Hg<sub>4</sub>PbS<sub>3</sub>Se<sub>2</sub> in Imm2, No. 44 / LDA (remark: doubtful: the gap is so narrow that the bands may be crossed or inverted) / calculated smallest valence-to-conduction band gap at the same k-point: 0.027 eV
CuLaO<sub>3</sub> in R-3c, No. 167, +1% equibiaxial strain in (0001), other strain components zero / MACE-MPA-0 (machine-learned potential) / total energy per atom referenced to zero strain: 2.658 meV per atom / average in-plane stress (tensile positive): 3.527 GPa
Zr2Nb3Te4 in Cm / HSE06 (remark: doubtful: it includes the strain energy of another functional's geometry) / E<sub>form</sub>: -0.75 eV atom⁻¹
Ag2AuIn4 in C2/m / LDA / mean density of states in a window of roughly ±0.2 eV centred on E<sub>F</sub>: 0.377 states/eV per atom
litharge (PbO), [110] axis strained uniaxially by -1% / r2SCAN+rVV10 / mean transverse normal strain: 0.402 %
Ge<sub>2</sub>CuS<sub>3</sub> in P-3m1, No. 164 / LDA (remark: without LO-TO splitting) / maximum zone-center phonon frequency (no LO-TO splitting): 305 cm^-1
NiMn<sub>5</sub> in Amm2, No. 38, [010] axis strained uniaxially by +2% / PBEsol / mean atomic volume: 10.4 A^3/atom
Al<sub>2</sub>GaTl<sub>2</sub>N<sub>5</sub> in I-4m2, No. 119 / r2SCAN / mean atomic volume: 13.1 A^3/atom